{"formula": "Ac2SiBr2", "sg": "P-3m1", "case": "atomically thin sheet, 1 layer", "xc": "r2SCAN+D3(BJ)-ATM", "electron affinity χ [eV]": 4.02}
{"formula": "UO2F2 (uranyl difluoride)", "sg": "R-3m", "case": "atomically thin sheet, 3 layers", "xc": "rVV10", "electron affinity χ [eV]": 6.78}
{"formula": "TaSr2RbO5", "sg": "Immm", "case": "(010) surface plane, 12.5 Å film", "xc": "MS-PBEl", "electron affinity χ [eV]": 2.40}
{"formula": "Al2BP2As", "sg": "P3m1", "case": "(11-20) surface plane, 7.4 Å film", "xc": "LDA", "electron affinity χ [eV]": 4.65}